Within HSE06, GeSiTa (P3112) (under uniaxial strain of -2.4% in the [0001] direction) is found to have a density of states within about 0.2 eV of the Fermi energy of 0.273 states/eV per atom, a strain energy per atom of 13.19 meV/atom and a uniaxial stress σ (positive in tension) of -11.93 GPa. Ca2Cd3Ga4Ni (P-4m2) was studied in r2SCAN+rVV10 (remark: doubtful), where its density of states within about 0.2 eV of the Fermi energy equals 0.424 states/eV per atom. Ba2Ag4CuGe3 (P-4m2) (+1.5% biaxial strain in the (001) plane, other dimensions held) was studied in optB86b-vdW (remark: doubtful), where its density of states within about 0.2 eV of the Fermi energy equals 0.444 states/eV per atom. Hf8In (I4/mmm) (with the lattice vectors of Ti8In) was studied in r2SCAN, where its density of states within about 0.2 eV of the Fermi energy equals 0.751 states/eV per atom.